Crystal, System, Method, Remark, Result
m-ZrO2, "Sc replacing Zr neighboring a H interstitial defect, charge +1, spin 1/2, about C1 symmetry, nucleus: Sc with 7 O at 2.11 to 2.27 Å and 1 H at 2.28 Å, part of the defect, 2.27 Å from the atom with the most spin", DFT-HSE06, "transition-metal guests' couplings missed their lab check; a lower, rearranged state exists", a_iso(⁴⁵Sc) -10.3 MHz; anisotropic hyperfine constant b of ⁴⁵Sc (A∥ = a + 2b) -0.30 MHz
"C(ads) on NbSi2(10-12) (Si termination, O precoverage 11.7 nm⁻²)", A = 1.53 nm², rev-vdW-DF2, the surface itself rearranges; the layer has a lower arrangement that the search missed; may include a further rebuilding of the surface, Bader charge on the adsorbate (net) -2.00 e; work function shift upon adsorption 0.14 eV; highest harmonic wavenumber of the adsorbate 761 1/cm